Formula & Symmetry & System & Theory & Result \\
\hline
Pd$_{3}$Cu$_{7}$ & C2/m, no. 12 & - & r²SCAN & a-axis length 13.30 Å; lattice parameter b 3.739 Å; cell parameter along the c axis 5.197 Å; calculated density 10.09 g/cm3; mean distance to the closest neighbouring atom 2.559 Å; conventional unit-cell parameter β 103.3 ° \\
Ru$_{2}$RhAl$_{3}$ & P4/mmm, no. 123 & manganese incorporated on the rhodium sublattice (Mn$_\text{Rh}$), sublattice concentration 1/4 & r²SCAN & a-axis length 2.997 Å; cell parameter along the c axis 8.917 Å; average nearest-neighbor distance at the 8-coordinate dopant site 2.688 Å; change in cell volume per atom 0.908 % \\